| Compound | Space group | System | Theory | Result |
|---|---|---|---|---|
| tetragonal Mo₂Ni | I4/mcm | ε_biax = +1.6% in the (001) plane | WC | density of states within about 0.2 eV of the Fermi energy 1.073 states/eV per atom |
| Ag8Ni | I4/mmm | - | PET-OMat-S (machine-learned potential) | bulk modulus 96 GPa |
| HfPdFeGa | I-4m2 | +2.4% shear strain between [001] and [110] | HSE06 | density of states within about 0.4 eV of the Fermi energy 0.247 states/eV per atom; largest local magnetic moment (spin contribution) 2.766 μB |
| monoclinic RhLiZnGa | Pm | - | r2SCAN | shortest Rh–X distance (X in the first shell) 2.506 Å |